DFT results

Q: What does r2SCAN give for substitutional Mg on the Si site at the Lomer dislocation core in Si [Fd-3m, no. 227] (Burgers vector 1/2⟨110⟩, line along ⟨110⟩, glide plane (001), core structure: 5/7 ring, one defect per 15.4 Å of line) (remark: this method missed its lab check; the crystal between the cell's cores is strongly sheared)?
A: The binding energy to the dislocation (positive = attractive) at a Fermi level 0.21 eV above the VBM is 1.88 eV and the binding energy to the dislocation (positive = attractive) at a Fermi level 0.54 eV above the VBM is 2.03 eV.